Simulation summary

Compound  Space group  Functional  Remark  Highest-frequency Γ mode without LO–TO splitting [1/cm]
CdZn4Te5  R3m  DFT-PBEsol  without LO-TO splitting  197
L10 NiPd  -  DFT-PBEsol  without LO-TO splitting  256
ZrHfSe2Te2  P2/m, No. 10  PBE+D3(BJ)  without LO-TO splitting  223
SnCdPAs  R3m, No. 160  PET-OMat-S (machine-learned potential)  without LO-TO splitting  265
Pb2CGe  R3m, No. 160  PET-OMat-S (machine-learned potential)  without LO-TO splitting  414
VTiSi4  F222, No. 22  PET-OMAD-S (machine-learned potential)  without LO-TO splitting  458
ZrHf2CN  R3m, No. 160  DFT-PBEsol  without LO-TO splitting  591
ordered Mg0.8Cd0.2O  Immm, No. 71  SevenNet-0 (machine-learned potential)  without LO-TO splitting  583
Ti2HfN3  I4/mmm, No. 139  DFT-PBEsol  without LO-TO splitting  616
RhCoPt2  C2/m  DFT-PBEsol  without LO-TO splitting  232
WMoN2  P-3m1  PET-OMAD-S (machine-learned potential)  without LO-TO splitting  629
Cd5S4Te  R3m  Stillinger-Weber (force field)  without LO-TO splitting  372